Simulation summary

Calculations on triclinic TiAgF6 (P-1) with PBEsol+SOC yield a largest spin moment on one atom of 0.582 μB and a largest orbital moment on one atom, in size of 0.110 μB.